Crystal, Space group, System, Theory, Remark, Result, measured
SrGa3, R-3m, -, PBEsol, -, V/N 22.9 Å³ per atom, -
Cu2Au7, P-31m, -, r2SCAN, -, ρ 16.94 g/cm3; ⟨dNN⟩ 2.739 Å; unit cell dimension a 5.005 Å; c-axis length 6.805 Å; average bond length from Cu to its 12 closest atoms 2.812 Å, -
Ru2PtPd, P4/mmm, -, PBEsol, -, V/N 14.0 Å³ per atom, -
Ba3Ca2Bi2O2, P-4m2, using the Sr3Ca2Bi2O2 cell parameters, PBEsol, -, calculated band gap 0.17 eV, -
Sr2CuZnO4, P4/mmm, -1% biaxial strain in the (001) plane, CHGNet 0.3.0 (machine-learned potential), -, V/N 15.8 Å³ per atom, -
NbPtZn, P-6m2, -, HISS, -, density of states within about 0.2 eV of the Fermi energy 0.310 states/eV per atom; mean Fermi speed 7.156 10⁵ m/s, -
BaLa2O4, Cmcm, -, MACE-MPA-0 (machine-learned potential), -, lowest zone-center optical phonon frequency (negative if imaginary) 24.78 cm⁻¹, -
In4AlP3Sb2, Imm2, -, HISS, -, average electron effective mass 0.10 m_0, -
zinc-blende BeS, F-43m, +1% biaxial strain in the (110) plane, HSE06, -, calculated minimum direct band gap 6.669 eV; energy difference ΔE with respect to the unstrained lattice 2.014 meV atom⁻¹; mean in-plane stress σ∥ (positive = tensile) 2.229 GPa, -
NaCaSb, F-43m, -, PET-OMat-S (machine-learned potential), -, "mean κ_lat (T = 300 K) 4.129 W/mK; isotopically pure lattice thermal conductivity κ_pure at 300 K, averaged over x, y and z 4.155 W/mK", -
rhombohedral LaAlO3, R-3c, uniaxial strain ∥ [0001]: +1.6%, r2SCAN, -, unit cell dimension a 5.353 Å; c-axis length 13.32 Å; ρ 6.448 g/cm3; ⟨dNN⟩ 2.032 Å; smallest first-neighbour distance of oxygen 1.909 Å; d_max from O to its first coordination shell 1.909 Å, "unstrained LaAlO3 (perovskite, R-3c): density = 6.532 g/cm³ (from unit-cell volume); unstrained LaAlO3 (pseudocubic, R-3c): a = 3.792 Å (298 K, pseudocubic cell)"
MnSn2, Pnnm, -, PBEsol, not the ground state, ρ 7.543 g/cm3; ⟨dNN⟩ 2.675 Å; unit cell dimension a 6.229 Å; b-axis length 6.679 Å; c-axis length 3.094 Å; average distance from the Sn site to its 3 nearest neighbors 2.682 Å, -